Computed values

Formula; Space group; System; Theory; Remark; Substitution energy E_sub [eV]
pyrite-type PdN2; Pa-3; Pt substituting for Pd, 1 in 16; PET-OMat-S (machine-learned potential); -; 0.25
Hf2NiSi3; Fmmm; Ge substituting for Si (site 1 of 2), 1 in 18; r2SCAN+SOC; doubtful: it includes the strain energy of another functional's geometry; 0.66
Ru-Rh compound Ru3Rh; #194; manganese at the ruthenium position (MnRu), 1 in 18; PET-OMat-S (machine-learned potential); -; -0.18
Au5In9Sn; Cm; Pd substituting for Au (site 1 of 5), 1 in 15; MACE-MPA-0 (machine-learned potential); -; -0.52